Simulation summary

* Ta2AuAl in I4/mmm, No. 139: HSE06 theoretical E_gap 0.00 eV
* CuGa4AlTe8 in P-42m, No. 111, uniaxial ε_[001] = +3%, ε_⊥ = 0: HSE06 theoretical E_gap 0.99 eV